Within DFT (r2SCAN), tetragonal Y2Ni3CuSi4 (space group P-4m2) is found to have a colour CIELAB (L*) of 72, a colour CIELAB (a*) of 4, a colour CIELAB (b*) of 2 and a colour CIELAB (C*) of 5. Within DFT (r2SCAN), tetragonal Ba2PdPaO6 (space group P4/mmm) is found to have a colour CIELAB (L*) of 47, a colour CIELAB (a*) of 22, a colour CIELAB (b*) of 17 and a colour CIELAB (C*) of 28.